First-principles data

compound	system	theory	remark	CN_eff(In)	largest In displacement magnitude u_max from ideal positions [Å]	largest O displacement magnitude u_max from ideal positions [Å]
In-substituted rutile TiO2 (24-f.u. supercell, 2 In_Ti, 1 oxygen vacancy)	lowest arrangement found, stress-free, space group P1	r2SCAN+rVV10	not checked against measurements; the rutile cell can't hold a distortion that may lower it	6	0.05	0.25